First-principles data

Compound  Space group  Case  Functional  Result
TaNbBi2  Pmm2  under biaxial strain of +1% in the (010) plane  r²SCAN  longest distance from Nb to its first shell of neighbours 2.884 Å; strain normal to the (010) plane -1.346 %
PdNb2S4Se2  C2/m  uniaxial [010] strain of -1%  r2SCAN+D3(BJ)  longest distance from Nb to its first shell of neighbours 2.616 Å; mean transverse strain 0.169 %
NbMo2  Cmcm  4 GPa  r²SCAN  longest distance from Nb to its first shell of neighbours 2.795 Å; change in volume -1.605 %
Ti2Nb2SeS  Imma  -  r2SCAN+D3(BJ)  longest distance from Nb to its first shell of neighbours 3.325 Å
NbOClBr2  C2  -2.4% uniaxial strain along [100]  r2SCAN+D3(BJ)  longest distance from Nb to its first shell of neighbours 1.778 Å; mean transverse strain 0.226 %
NbW4Mo  C2/m  uniaxial [010] strain of -1.5%  r²SCAN  longest distance from Nb to its first shell of neighbours 2.787 Å; mean transverse strain 0.486 %
Ta3Nb3As3Sb2P  C2  under biaxial strain of -2.25% in the (001) plane  r²SCAN  longest distance from Nb to its first shell of neighbours 2.747 Å; strain normal to the (001) plane 0.995 %
Nb6Cr  C2/m  +1% uniaxial strain along [100]  r²SCAN  longest distance from Nb to its first shell of neighbours 3.391 Å; mean transverse strain -0.455 %